Computed values

wurtzite AlN, $\mathrm{Ga_{Al}}$–$\mathrm{Li_{Al}}$, charge 0, spin 1, about Cs symmetry, nucleus: Li with 4 N at 1.90 to 2.27 Å, part of the defect, 2.21 Å from the atom with the most spin / PBEsol on HSE06 geometries / ⁷Li Fermi contact coupling A$_{iso}$ -5.83 MHz / ⁷Li dipolar hyperfine coupling T (A∥ = a$_{iso}$ + 2T) -0.84 MHz / e²qQ/h for ⁷Li 0.34 MHz / local spin population from Voronoi analysis 0.057 electrons
beta-Ga2O3 (C2/m), Ca on Ga's site next to Li on Ga's site, charge -2, spin 1/2, on the Ga site with 4 O at a mean 1.84 Å and the Ga site with 6 O at a mean 2.00 Å, about C1 symmetry, nucleus: Li with 4 O at 1.84 to 1.95 Å, part of the defect, 1.95 Å from the atom with the most spin / HSE06 / ⁷Li Fermi contact coupling A$_{iso}$ -1.99 MHz / ⁷Li dipolar hyperfine coupling T (A∥ = a$_{iso}$ + 2T) 3.36 MHz / e²qQ/h for ⁷Li -0.18 MHz / local spin population from Voronoi analysis 0.001 electrons
InGaZnO$_4$ (#10), $\mathrm{Li_{Zn}}$–$\mathrm{Mg_{Zn}}$, Ga and Zn ordered in rows, charge +1, spin 1, about Cs symmetry, nucleus: Li with 4 O at 1.92 to 1.99 Å, part of the defect, 1.99 Å from the atom with the most spin / HSE06 / ⁷Li Fermi contact coupling A$_{iso}$ -3.32 MHz / ⁷Li dipolar hyperfine coupling T (A∥ = a$_{iso}$ + 2T) 1.26 MHz / e²qQ/h for ⁷Li -0.16 MHz / local spin population from Voronoi analysis -0.009 electrons / N$_s$↑ − N$_s$↓ in the atom's PAW sphere -0.001 electrons / net p-electron spin within the atom's projector augmented-wave sphere -0.002 electrons